First-principles data

formula & symmetry & case & functional & remark & result \\
\hline
Mg$_{2}$Ta$_{2}$O$_{7}$ & P$\bar{1}$, triclinic & - & r2SCAN meta-GGA & - & effective mass of the hole polaron 14 m₀ \\
ordered CdTe$_{0.8}$S$_{0.2}$ & R3m, rhombohedral & - & r2SCAN+rVV10 & - & rms atomic displacement of cadmium per Cartesian direction at 298 K 0.163 Å; rms atomic displacement of tellurium per Cartesian direction at 298 K 0.147 Å; rms atomic displacement of sulfur per Cartesian direction at 298 K 0.128 Å \\
LaOs$_{2}$Al$_{2}$B & P4/mmm, tetragonal & - & r2SCAN meta-GGA & - & principal component of the electric field gradient at the osmium site -20.6 ×10²¹ V/m²; asymmetry parameter of the electric field gradient at Os 0.71 \\
Ba$_{3}$(BO$_{3}$)As & P6$_{3}$/mmc, hexagonal & N dopant on an O site (NO), growth conditions most conducive to defect formation & r2SCAN with HSE06 band edges & further charges may be stable & midgap formation energy 0.73 eV \\
Y2ScPtAu2In3 & Amm2 & 197Au Mössbauer spectrum & r2SCAN meta-GGA & - & QS(Au) 2.83 mm/s; principal component of the electric field gradient at the gold site 26.5 ×10²¹ V/m²; asymmetry parameter of the electric field gradient at Au 0.20 \\
Rb3Tl2I5 & C2/m & interstitial Rb, in the growth that favours it most & r2SCAN+rVV10 with HSE06 band edges & further charges may be stable & midgap formation energy 1.17 eV \\
RbPdTeO$_{6}$ & P312, trigonal & - & HSE06 hybrid DFT & - & maximum absolute local magnetic moment on Pd (atomic-sphere integration) 0.27 μB; maximum absolute local magnetic moment on O (atomic-sphere integration) 0.24 μB \\
monoclinic ZrO2 & P21/c & C on Zr's site & r2SCAN with HSE06 band edges & further charges may be stable & (+/0) charge transition level above the VBM 0.93 eV; (+/0) charge transition level below the CBM 4.28 eV; (0/2-) charge transition level above the VBM 4.32 eV; (0/2-) charge transition level below the CBM 0.88 eV; (2-/3-) charge transition level above the VBM 4.67 eV; (2-/3-) charge transition level below the CBM 0.54 eV \\
MgFeIr$_{6}$ & P4/mmm, tetragonal & - & r2SCAN meta-GGA & - & asymmetry parameter of the electric field gradient at Fe 0.03 \\
Cl$_{8}$Fe$_{2}$Ir & Cm, no. 8 & - & r2SCAN+U+rVV10 & - & principal component of the electric field gradient at the iridium site 3.36 ×10²¹ V/m²; asymmetry parameter of the electric field gradient at Ir 0.30; magnitude of C$_{Q}$(Ir) 66.3 MHz; frequency of the uppermost Ir NQR line 33.7 MHz \\
non-crystalline O$_{0.6667}$Hf$_{0.1667}$Si$_{0.1667}$ & - & interstitial Ag atom (Ag$_\text{i}$), site average & HSE06 hybrid DFT & this method failed its lab check; a learned potential made the glass; only 3 of 6 sites gave a value & effective correlation energy U for charge state +1 4.19 eV \\
copper metaphosphate (CuP$_{2}$O$_{6}$) & C2/c, monoclinic & at T = 300 K & r2SCAN meta-GGA & - & a-axis lattice thermal conductivity of a single 100 nm grain 0.94 W m-1 K-1; lattice thermal conductivity along the b axis within a single 100 nm grain 1.8 W m-1 K-1; κ$_{L}$ along c in a single 100 nm grain 1.9 W m-1 K-1 \\